Compound & Space group & Case & Functional & Remark & Result \\
\hline
an O vacancy in amorphous In-Ga-Zn oxide (In:Ga:Zn = 3:1:1) & - & mean over 3 sites with 2 In + 1 Ga around the O site & HSE06 & a learned potential made the glass; not checked against measurements; the RPA puts such levels lower in energy; some of its traps are shallow in r2SCAN, and may ionise in a larger cell; leaves out sites that trap nothing; at some sites another trap is over 1 eV lower & +2/0 defect level depth below the conduction band edge (positive = below E$_{C}$), after any hop to a lower-energy site in each charge state -0.14 eV \\
3R-MoS$_{2}$ & R3m, No. 160 & W interstitial (W$_{i}$) & DD-RSH-CAM & a lower state may be missing; spin-orbit coupling matters here, and is left out; less sure for a partly filled d or f shell; this method missed its lab check & E$_{CBM}$ - E(+/0) 0.34 eV \\
interstitial O in amorphous In-Ga oxide (In:Ga = 1:5) & - & at a site where it rests at charge 0 as a peroxide ion, with O bonded to Ga at 1.97 Å, Ga at 2.01 Å, and O bonded to Ga at 1.92 Å, Ga at 2.02 Å & r2SCAN & a learned potential made the glass; not checked against measurements, and a related check on crystals missed; the RPA puts such levels lower in energy; one site in one model; includes a lasting rearrangement of the glass & E$_{CBM}$ - E(0/2−) 1.25 eV \\
oxygen vacancy occupied by one hydrogen atom in low-density amorphous InGaZnO$_{4}$ (ρ = 5.24 g/cm³) & - & mean over 3 sites with 2 In + 2 Zn around the site & HSE06 & a learned potential made the glass; not checked against measurements; the RPA puts such levels lower in energy; some of its traps are shallow in r2SCAN, and may ionise in a larger cell; at some sites another trap is over 1 eV lower & +1/-1 defect level depth below the conduction band edge (positive = below E$_{C}$), after any hop to a lower-energy site in each charge state -0.38 eV \\
self-trapped holes (a peroxide at charge +2) in amorphous Ga-Zn oxide (Ga:Zn = 5:1) & - & on atoms within a few Å of an O site at the top of the valence band, originally bonded to Ga at 1.82 Å, Ga at 1.86 Å, Ga at 1.92 Å & DD-PBE0 & a learned potential made the glass; not checked against measurements, and a related check on crystals missed; one site in one model & E$_{CBM}$ - E(2+/0) 3.17 eV; E(2+/0) - E$_{VBM}$ 1.68 eV \\
orthorhombic Sb$_{2}$Se$_{3}$ & Pnma, No. 62 & substitutional Y impurity at the Sb site (Y$_{Sb}$), on the 4c site with 6 Se neighbours at a mean 2.95 Å & HSE06 & the carriers may be the host's own; a charge may not be stable & E$_{CBM}$ - E(0/2−) 0.07 eV \\
interstitial hydrogen in amorphous indium tin zinc oxide (In:Sn:Zn = 4:1:1) & - & 150-atom sample no. 4 & HSE06 & a learned potential made the glass; not checked against measurements; the RPA puts such levels lower in energy; the trap may ionise in a larger cell & energy of the conduction band minimum relative to the (+1/-1) transition level, between each charge state's most favourable site -0.98 eV \\
N on O's site in amorphous Ga-Zn oxide (Ga:Zn = 2:1) & - & at an O site originally bonded to Ga at 1.83 Å, Ga at 1.84 Å, Zn at 2.02 Å & DD-PBE0 & a learned potential made the glass; not checked against measurements, and a related check on crystals missed; one site in one model & E$_{CBM}$ - E(+/−) 1.89 eV; E(+/−) - E$_{VBM}$ 2.61 eV \\
ferroelectric LiNbO3 & R3c & Si on O's site & HSE06 & the host's gap is unsure & E$_{CBM}$ - E(4+/2+) 0.82 eV; E$_{CBM}$ - E(2+/+) 0.79 eV; E$_{CBM}$ - E(+/−) 0.41 eV \\
interstitial O in amorphous Ga-Zn-O with an Ga/Zn atomic ratio of 1/2 & - & at a site where it rests at charge 0 as a peroxide ion, with O bonded to Ga at 1.97 Å, Zn at 2.29 Å, and O bonded to Zn at 2.05 Å, Ga at 2.11 Å, Zn at 2.21 Å & DD-PBE0 & a learned potential made the glass; not checked against measurements, and a related check on crystals missed; one site in one model & E$_{CBM}$ - E(0/2−) 1.64 eV; E(0/2−) - E$_{VBM}$ 2.36 eV \\
interstitial oxygen in amorphous indium gallium zinc oxide (In:Ga:Zn = 5:1:6) & - & at a site where it rests at charge 0 as a peroxide ion, with O bonded to Zn at 1.97 Å, Zn at 1.99 Å, and O bonded to In at 2.15 Å, In at 2.24 Å & DD-PBE0 & a learned potential made the glass; not checked against measurements, and a related check on crystals missed; a single hole may be bound too weakly; one site in one model; a lower form of another sort isn't counted & E$_{CBM}$ - E(0/−) 0.21 eV \\
interstitial H in amorphous In-W-O with an In/W atomic ratio of 14/1 & - & 156-atom sample no. 3 & r2SCAN & a learned potential made the glass; not checked against measurements; the RPA puts such levels lower in energy & (+1/-1) transition level below the conduction band minimum (most stable site for each charge state, hydride only for charge -1) -1.39 eV \\
interstitial H in amorphous In-Si-O with an In/Si atomic ratio of 5/1 & - & 155-atom sample no. 2 & HISS & a learned potential made the glass; not checked against measurements & (+1/-1) transition level below the conduction band minimum (most stable site for each charge state, hydride only for charge -1) -0.71 eV; energy of the conduction band minimum relative to the (+1/-1) transition level, between each charge state's most favourable site -0.32 eV \\
interstitial O in amorphous In-Zn-O with an In/Zn atomic ratio of 5/1 & - & at a site where it rests at charge 0 as a peroxide ion, with O bonded to In at 2.12 Å, In at 2.19 Å, and O bonded to In at 2.18 Å, In at 2.42 Å & HSE06 (relaxed in HSE06) & a learned potential made the glass; not checked against measurements, and a related check on crystals missed; one site in one model & E$_{CBM}$ - E(−/2−) 0.94 eV; E(0/2−) - E$_{VBM}$ 1.68 eV; E(−/2−) - E$_{VBM}$ 1.10 eV \\
interstitial H in amorphous In-Hf-O with an In/Hf atomic ratio of 5/1 & - & 155-atom sample no. 5 & DD-PBE0 & a learned potential made the glass; not checked against measurements & (+1/-1) transition level below the conduction band minimum (most stable site for each charge state, hydride only for charge -1) -0.56 eV; energy of the conduction band minimum relative to the (+1/-1) transition level, between each charge state's most favourable site -0.33 eV \\